[r2SCAN+rVV10] MFM capacitor at V = 0 (film: Pca21 Hf0.5Zr0.5O2 (001), both electrodes: TiN (111) with N termination), 8-cation-plane film, ordered alloy, TiN (rock salt) strained in-plane to the film, abrupt interfaces, single domain, P referenced to cubic fluorite, top interface short of 1/2 O per outermost cation, P pointing toward the top interface (remark: not checked against measurements; an electrode reconstructed): out-of-plane zero-field polarization of the structure in the film's middle (counted from cubic fluorite) = 59.8 μC/cm², electric displacement field in the film's middle = 60.2 μC/cm², out-of-plane strain in the film's middle (relative to the bulk at the same in-plane lattice) = -0.6 %